First-principles data

Crystal  Space group  Case  Theory  Remark  Result
MoN  Pnma, orthorhombic  carbon at an interstitial site, another low site, C takes a site of N and pushes that atom out, C next to 6 Mo, host N displaced off the lattice sites, 0.07 Å from the nearest ideal N site  r2SCAN+rVV10 on rescaled r2SCAN geometries  not checked against measurements  ΔE vs. r2SCAN ground-state site (C coordinated by 6 Mo, off-site host N), excl. ZPE 0.05 eV
ZrB$_2$  P6/mmm, hexagonal  oxygen at an interstitial site, another low site, O next to 1 B, 1.29 Å from the nearest ideal B site  r2SCAN+rVV10 on rescaled r2SCAN geometries  not checked against measurements  energy relative to the most stable r2SCAN site (O with 2 B neighbors) excluding zero-point energy 0.11 eV
TiSi  Pnma, orthorhombic  iodine at an interstitial site, another low site, I takes a site of Si and pushes that atom out, I next to 7 Ti and 3 Si, host Si displaced off the lattice sites, 0.24 Å from the nearest ideal Si site  PBEsol on rescaled r2SCAN geometries  not checked against measurements; the lowest interstitial has a host atom off its site, which may take a high barrier to reach; the small cell strains the interstitial, raising its energy  relative energy E$_{rel}$ with respect to the site most favoured by r2SCAN (I with 7 Ti and 4 Si neighbours, host Si pushed off its lattice site, no zero-point correction) 0.10 eV
RuO$_2$  P4$_2$/mnm, tetragonal  carbon at an interstitial site, another low site, C next to 3 O, host Ru displaced off the lattice sites, 1.12 Å from the nearest ideal Ru site  r2SCAN+rVV10 on rescaled r2SCAN geometries  not checked against measurements; run without spin, though r2SCAN would give the crystal moments  energy relative to the most stable r2SCAN site (C with 4 O neighbors) excluding zero-point energy -0.01 eV
CoSi  P2$_1$3, cubic  helium at an interstitial site, another low site, He next to 3 Si and 4 Co, 1.66 Å from the nearest ideal Si site  RPBE on rescaled r2SCAN geometries  not checked against measurements  relative energy E$_{rel}$ with respect to the site most favoured by r2SCAN (He with 2 Co and 1 Si neighbours, no zero-point correction) -0.05 eV
Ti$_2$N  P4$_2$/mnm, tetragonal  boron at an interstitial site, another low site, B takes a site of N and pushes that atom out, B next to 6 Ti, host N displaced off the lattice sites, 0.04 Å from the nearest ideal N site  PBEsol on rescaled r2SCAN geometries  not checked against measurements  relative energy E$_{rel}$ with respect to the site most favoured by r2SCAN (B with 6 Ti and 2 N neighbours, no zero-point correction) 0.22 eV
Ni$_3$Si  Pm$\bar{3}$m, cubic  iodine at an interstitial site, another low site, I takes a site of Si and pushes that atom out, I next to 11 Ni, one Si atom moved from its own site to a site of Ni, host Ni displaced off the lattice sites, 0.20 Å from the nearest ideal Si site  PBEsol on rescaled r2SCAN geometries  not checked against measurements; the lowest interstitial has a host atom off its site, which may take a high barrier to reach; the whole cell distorts with the interstitial, so it may depend much on the cell's size; the small cell strains the interstitial, raising its energy  energy relative to the lowest-energy r2SCAN site, with I beside 12 Ni neighbors and host Ni/Si displaced from lattice sites, ZPE excluded 0.08 eV
MoSi2  I4/mmm  interstitial F, another low site, F next to 1 Si and 2 Mo, 1.07 Å from the nearest ideal Si site  r²SCAN  not checked against measurements  relative energy E$_{rel}$ with respect to the site most favoured by r2SCAN (F with 1 Si and 1 Mo neighbours, no zero-point correction) 0.13 eV
Pd  Fm$\bar{3}$m, cubic  helium at an interstitial site, another low site, He next to 3 Pd, 1.42 Å from the nearest ideal Pd site  r2SCAN+rVV10 on rescaled r2SCAN geometries  not checked against measurements; run without spin, though r2SCAN would give the crystal moments  energy relative to the most stable r2SCAN site (He with 6 Pd neighbors) excluding zero-point energy 0.13 eV